| crystal | system | method | remark | core-level C 1s binding energy (from the Fermi level, calibrated to one measured line) [eV] |
|---|---|---|---|---|
| bare Rh(111) surface | C atom (in CH3; bonded to 3 H, and to 2 Rh of the surface) of the adsorbed product of the step OMe* → O* + CH3* (earlier: OMe is adsorbed alone), at a coverage of 1.01/nm² | PBEsol ΔSCF on r2SCAN+rVV10 geometries | the product may have lower forms | 283.56 |